DFT results

formula, space group, functional, result
olivine-type Ca₂SnS₄, -, hybrid DFT (HSE06), calculated minimum direct energy gap 3.44 eV
Ti(CO₃)₂(0001), P-3, "HSE06, as a correction to r²SCAN+rVV10", HSE06 E_vac − E_VBM at the most stable surface 8.95 eV; EA (HSE06) 5.01 eV